## Cs₂AgPbF₆ (Fm3̄m)
r2SCAN results
Bader partial charge averaged over Cs sites: 0.92 e
Bader partial charge averaged over Ag sites: 1.01 e
Bader partial charge averaged over Pb sites: 1.76 e
Bader partial charge averaged over F sites: -0.77 e

## NaTi₂(AsO₄)₃ (R3̄c)
r2SCAN results
shortest As–O distance: 1.67 Å
shortest Ti–O distance: 1.90 Å
shortest Na–O distance: 2.41 Å